Computed values

[r²SCAN] cadmium zinc telluride CdZnTe2 [#26], (010) face, 7.7 Å thick layer: surface energy σ = 0.3 J/m²
[HSE06] barium palladium germanide BaPdGe2 [#166], (11-20) face, 12.8 Å thick layer (remark: doubtful: it includes the strain energy of another functional's geometry): surface energy σ = 0.7 J/m²
[HSE06] rubidium cobalt hydride Rb3CoH6 [#225], (110) face, 6.0 Å thick layer: surface energy σ = 0.3 J/m²
[r2SCAN+SOC] NbW8 [I4/mmm], (100) surface, 19.0 Å film (remark: doubtful: it includes the strain energy of another functional's geometry): surface energy σ = 4.4 J/m²
[PET-MAD-S 1.6 (machine-learned potential)] LaRhNP(100) slab [#129], 3.9 Å thick layer: surface energy σ = 1.3 J/m²
[r²SCAN] molybdenum nickel silicide MoNiSi [#62], (100) face, 11.9 Å thick layer: surface energy σ = 3.0 J/m²
[r²SCAN] zirconium gallium tin carbide Zr4GaSnC2 [#187], (11-20) face, 5.0 Å thick layer: surface energy σ = 2.0 J/m²
[BEEF-vdW] MgSc2Zn intermetallic [#225], (110) face, 9.7 Å thick layer: surface energy σ = 1.1 J/m²